Calculated properties

Q: What does HSE12s+SOC give for the (010) surface of Sr₂LuBiO₆ (P2₁/c, no. 14) (5.9 Å thick film)?
A: The ionization potential is 5.97 eV.

Q: What does HISS+SOC give for the (100) surface of Cs₂HfCl₄Br₂ (C2/m, no. 12) (19.1 Å thick film)?
A: The ionization potential is 7.35 eV.

Task: estimate the rev-vdW-DF2 result for a two-dimensional crystal of In₆TeS₃Se₂ (Cm, no. 8) (1-layer-thick film) (remark: doubtful).
Answer: ionization potential 6.04 eV

Task: estimate the SCAN+rVV10 result for a two-dimensional crystal of ZrPt₄S₅Se₅ (Cm, no. 8) (1-layer-thick film) (remark: doubtful).
Answer: ionization potential 5.97 eV

Task: estimate the PBEsol result for the (100) surface of In₂PAs (Pmn2₁, no. 31) (6.3 Å thick film).
Answer: ionization potential 5.05 eV

Task: estimate the r2SCAN result for the (100) surface of Al₄PAs₂Sb (I4̄2m, no. 121) (11.5 Å thick film).
Answer: ionization potential 5.16 eV

Task: estimate the rVV10 result for a two-dimensional crystal of ZrTeS₄ (C2/m, no. 12) (1-layer-thick film).
Answer: ionization potential 6.29 eV

Task: estimate the LDA result for the (110) surface of Cs2ZrCl4Br2 (C2/m) (12.7 Å film).
Answer: ionization potential 6.13 eV